First-principles data

compound	case	functional	remark	activation energy E_a measured from the adsorbed state [eV]	ΔE_TS (vs. separated reactants) [eV]	overall barrier E_b (biggest climb from any state to a downstream state, up to and including desorption) [eV]
α-cristobalite SiO2(101) with 4.9 single silanols per nm²	reaction O-H* + GeF4 → O-GeF3* + HF (first ligand exchange), 1.63 nm² cell	HSE06-D3(BJ)//r2SCAN+rVV10	r2SCAN+rVV10 missed its lab check on barriers; the saddle covers only part of the step	0.52	-0.01	0.52